DFT results

At the HSE06 level, K2SnGeF6 (space group Pm) shows a calculated bandgap energy of 4.88 eV.

According to r²SCAN, AuCl (space group Ibam) has a calculated bandgap energy of 2.27 eV.